Simulation summary

A sheet of Hf2Ti2S4TeSe3 (+1.5% uniaxial strain along a shortest lattice vector) was studied in rSCAN (remark: doubtful), where its E$_{vac}$ − E$_{CBM}$ equals 5.47 eV.